Simulation summary

Task: estimate the PBEsol on HSE06 geometries result for a complex of substitutional Ge on the Al site and substitutional Zr on the Al site in wurtzite AlN (charge +1, spin 1/2, about Cs symmetry, nucleus: N with 1 Ge at 1.85 Å, 2 Al at 1.91 Å and 1 Zr at 2.24 Å, 2.24 Å from the atom with the most spin) (remark: this charge is never the stable one).
Answer: ¹⁴N NQCC 1.89 MHz and local spin population from Voronoi analysis 0.050 electrons